With rVV10, we obtain for a neutral vacant Se site in TiSnS₂Se₂ (space group P3̄m1) (54-site supercell) (remark: doubtful: the moment doesn't fit the electron count, so bands are partly filled on this k-mesh) a total spin moment m_s of the cell of 0.907 Bohr magnetons and a max. atomic spin moment m_s of 0.073 Bohr magnetons.

With r2SCAN+SOC, we obtain for FrNa₂Cu₃P₂ (space group R3̄m) a calculated largest eigenvalue gap in the neighborhood of the Fermi level of 0.542 eV and a calculated energy gap between occupied and unoccupied states of 0.542 eV.

Calculations on Ga substituting for Al (site 4 of 4) in CaMg3Al8 (space group P3m1) (1 in 24) with PBEsol yield a substitution energy E_sub of -0.2 eV.

With SOGGA, we obtain for Ge substituting for B (next to 3 N) in B5N4As (space group Imm2) (1 in 25) an electronic density of states near the Fermi level (within about 0.4 eV) of 0.050 states/eV per atom.

With HSE06, we obtain for neutral Co on the B site (site 2 of 2) in MgScCo₄B₄ (space group P4/mmm) (40-site supercell) an electronic density of states near the Fermi level (within about 0.4 eV) of 0.287 states/eV per atom.

Calculations on a (110)-oriented film of RbScO₂ (approximately 10 Å thick, indexed in the unit cell of the ordered structure) with PBEsol yield a valence band maximum below the vacuum level of 4.3 eV.

With rev-vdW-DF2, we obtain for neutral Si on the Ga site in Ga₂Si₂O₇ (space group C2/m) (33-atom simulation cell, with respect to the elemental phases) (remark: doubtful: it includes the strain energy of another functional's geometry) an energy of formation of -0.2 eV.

Calculations on Mg₃CuAl₃Ge₂ (space group P6̄2m) with PET-OMat-S (machine-learned potential) yield a volume of 18 Å³/atom.

Calculations on FeCo6NiPd (space group Cm) with r²SCAN yield a volume of 11 Å³/atom.

Calculations on the (11-20) surface of TiTaW (space group P3m1) (4.5 Å film) with HSE06 yield a work function φ of 4.6 eV.

With PBEsol, we obtain for a neutral vacant Cs site in CsGaBr₄ (cesium tetrabromogallate) (space group Pnma) (24-site supercell) (remark: doubtful) a total spin moment m_s of the cell of 0.311 Bohr magnetons and a max. atomic spin moment m_s of 0.107 Bohr magnetons.

With r2SCANh, we obtain for Fe4OF7 (space group Imm2) a calculated largest eigenvalue gap in the neighborhood of the Fermi level of 0.285 eV, a calculated energy gap between occupied and unoccupied states of 0.285 eV and a max. atomic spin moment m_s of 3.944 Bohr magnetons.

With r2SCAN+SOC, we obtain for a neutral Au-on-Ga antisite in Mg4Au3Ga (space group P4/mmm) (32-atom cell) an electronic density of states near the Fermi level (within about 0.4 eV) of 0.256 states/eV per atom.

With r²SCAN, we obtain for the (100) face of ScNi₂P₂ (space group I4/mmm) (t_film = 7.4 Å) an electronic density of states near the Fermi level (within about 0.2 eV) of 0.487 states/eV per atom.

With vdW-DF3-opt1, we obtain for La2O3 (space group R-3) a calculated largest eigenvalue gap in the neighborhood of the Fermi level of 3.511 eV and a calculated energy gap between occupied and unoccupied states of 3.511 eV. In the lab, La2O3 (P-3m1) shows a band gap of 5.7 eV.

With HSEsol, we obtain for ScSeS (space group C2/m) a calculated minimum direct band gap of 1.749 eV.

With vdW-DF-cx, we obtain for a neutral vacant Al site (13-fold site) in RuGa₂Al₆ (space group P31m) (27-site supercell) an electronic density of states near the Fermi level (within about 0.4 eV) of 0.327 states/eV per atom.

Calculations on the (100) face of Rh₄Pt₅ (space group I4/mmm) (t_film = 8.2 Å) with PBEsol yield a surface energy per unit area of 2.6 J/m².

Calculations on Ti₄CoZn₃ (space group P4/mmm) with r²SCAN (remark: without LO-TO splitting) yield a highest phonon wavenumber at q = 0 (without LO–TO splitting) of 299 cm^-1.

Calculations on the (100) face of SrMgAu₅ (space group I4̄m2) (t_film = 7.1 Å) with r2SCAN+SOC yield a work function φ of 4.4 eV.

Calculations on a two-dimensional (2D) nanosheet of TlCrO₂Cl₂ (space group Pmm2) (layer count 2) with r²SCAN yield a max. atomic spin moment m_s of 2.919 Bohr magnetons.

With HSE06, we obtain for BaTaO₃ (space group Pm3̄m) an electronic density of states near the Fermi level (within about 0.4 eV) of 0.200 states/eV per atom.

With r²SCAN, we obtain for cubic perovskite potassium metatantalate a B_0 of 210 GPa. In the lab, it shows a bulk modulus of 235 GPa (cubic perovskite, adiabatic).

With OFR2, we obtain for trigonal barium silicide (space group P3̄m1) an electronic density of states near the Fermi level (within about 0.4 eV) of 0.306 states/eV per atom.